Cd₂HgTe₃ (C222), +3% biaxial strain in the (001) plane
functional: DFT-PBE
longest distance from Te to its first shell of neighbours: 2.903 Å
strain normal to the (001) plane: -3.970 %

M-YNbO₄, at 5 GPa
functional: DFT-PBEsol
enthalpy relative to the P-4m2 structure: -194.2 meV/atom

Hf4ZnSi (I422), +2% uniaxial strain along [110]
functional: DFT-PBE
lattice constant a: 6.667 Å
lattice constant c: 5.223 Å
density: 11.55 g/cm³
mean distance to the nearest neighbour: 2.764 Å
shortest distance from Zn to its first shell of neighbours: 2.611 Å
longest distance from Zn to its first shell of neighbours: 2.857 Å

LaGaO₃ (Pm-3m)
functional: vdW-DF-cx
energy of formation: -2.88 eV per atom

NbHfO₄ (Cmmm)
functional: DFT-PBEsol
remark: doubtful: it includes the strain energy of another functional's geometry
energy of formation: -2.99 eV per atom

CaPbNb2O6 (P4mm)
functional: DFT-PBEsol
density of states within about 0.2 eV of the Fermi level: 0.311 states/eV per atom

rhombohedral BiFeO₃ (R3c), +2% uniaxial strain along [0001]
functional: DFT-PBEsol
calculated band gap: 0.88 eV

ScTaO4 (P-4m2), on the lattice of YTaO4
functional: DFT-PBE
remark: doubtful
hole mass (harmonic mean over directions): 1.828 m_e

TaNbO₅ (Pm), +0.75% biaxial strain in the (001) plane
functional: DFT-PBEsol
volume: 13.9 Å³ per atom

WTeO6 (P4/mmm)
functional: DFT-PBEsol
energy of formation: -1.51 eV per atom

MgCrO₂ (R-3m)
functional: DFT-PBEsol
remark: not the ground state; without LO-TO splitting
top optical phonon: 528 cm⁻¹

C₅Si (P3m1), +0.75% biaxial strain in the (0001) plane
functional: DFT-r2SCAN
volume: 7.3 Å³ per atom